Computed values

With r2SCAN, we obtain for AlBaO6PrTi [P2_1/m, no. 11] a density ρ of 6.37 g/cc and an energy relative to competing phases of 29 meV/atom.

Calculations on K2PdSe2 [Immm, no. 71] with r2SCAN yield a volume per atom of 27.1 Å3/atom.

With r2SCAN, we obtain for Ta2WAu2C2 [R3m] a volume per atom of 13.8 Å3/atom.

Calculations on the GaGeHf2 (001) surface [Pmma, no. 51] (slab: large) with r2SCAN yield an energy of hydrogen adsorption with the regularized-restored SCAN (r²SCAN) functional of 0.24 eV.

Calculations on the Ba2O3Zn (010) surface [Imm2, no. 44] with r2SCAN yield a γ_surf of 0.47 J m-2.

Calculations on the Ca3GaO (210) surface [Pm-3m, no. 221] with PBEsol yield a γ_surf of 0.93 J m-2.

Calculations on CuHf3In2Pt2Sb [I-4m2, no. 119] with r2SCAN yield a volume per atom of 20.8 Å3/atom.

Calculations on the Gd4IrTe3 (100) surface [I-43m, no. 217] with r²SCAN+rVV10 yield an electron work function of 3.23 eV.

With r2SCAN, we obtain for the (010) surface of BaAlF5 [P21/c] an adsorption energy of CO calculated with this run's functional of -0.24 eV and a bond length of adsorbed CO of 1.123 Å.

With r2SCAN, we obtain for Co6Ga2N [I4/mmm] a highest magnetic moment on any atom of 1.42 μB, a spontaneous magnetization of 0.00 T, an abs(P(EF)) of 0.00 % and an energy of the lowest non-ferromagnetic order relative to the ferromagnetic state of -29 meV per magnetic atom.

Calculations on CsNb3O6 [Cm] with HSE06 yield a theoretical minimum direct energy gap of 1.82 eV.

With r2SCAN, we obtain for the (10-11) surface of Hf2GeN [P63/mmc] a γ_surf of 1.53 J m-2.